Calculated properties

ZnCd₂BeTe₄ (space group R3m), +3% equibiaxial strain in (0001), other strain components zero | HSE06 hybrid DFT | average nearest-neighbour interatomic distance: 2.666 Å | minimum first-shell distance around Be: 2.435 Å | first-shell Be bond distance (max.): 2.704 Å
GaTi₂N (space group R-3m) | HSE06 hybrid DFT | bulk modulus B_0: 174 GPa; vs experiment: GaTi2N (MAX 211): bulk modulus 189 GPa (anvil cell compression)
Pd₂PtZn (space group P4/mmm) | PET-OMAD-S (machine-learned potential) | cell volume per atom: 14.3 Å³ per atom
Cd4SnSe3Te2 (space group R3m) | PET-OMAD-S (machine-learned potential) | VRH shear modulus G: 23.32 GPa | Hill Young's modulus E_H: 61.53 GPa | elastic tensor component C11: 86.58 GPa | elastic tensor component C12: 39.92 GPa | elastic tensor component C13: 45.17 GPa | elastic tensor component C33: 77.48 GPa
CaSrO₂ (space group I4₁/amd) | WC (remark: doubtful: it includes the strain energy of another functional's geometry) | ΔE (vs. R-3m phase): 6.18 meV per atom
Al₂Ca₃Se₆ (space group R3) | DFT (PBEsol) | elastic tensor component C44: 10.99 GPa | maximum zone-centre vibrational frequency of the computational cell: 405.1 cm⁻¹ | Poisson's ratio ν_H in the Hill approximation: 0.300 | longitudinal sound speed in the polycrystalline material: 3.274 km/s | v_t (polycrystal): 1.751 km/s | Θ_D (elastic): 192.6 K
Ag₃Pd₂ (space group R-3m) | AM05 | DOS near E_F (about ±0.2 eV): 0.451 states/eV per atom
SnCoLi₂S₄ (space group I-42m) | HSE06 hybrid DFT | formation energy from the elements: -1.00 eV atom⁻¹
CoGe₂ (space group I4/mcm) | WC | DOS near E_F (about ±0.4 eV): 0.465 states/eV per atom
Pd3PtAg2Ga2 (space group I4mm) | r2SCAN meta-GGA | ρ_calc: 11.84 g/cc | average nearest-neighbour interatomic distance: 2.656 Å | cell length a: 4.135 Å | unit-cell parameter c: 14.27 Å | average distance between Pt and its 13 nearest neighbours: 2.825 Å | average distance between Pd and its 13 nearest neighbours: 2.822 Å
HgCu₂GeTeS₂Se (space group Cm) | DFT (PBEsol) | formation energy from the elements: -0.22 eV atom⁻¹
Ti3Co (space group Immm) | WC | DOS near E_F (about ±0.2 eV): 1.240 states/eV per atom | ⟨v_F⟩: 2.338 10⁵ m/s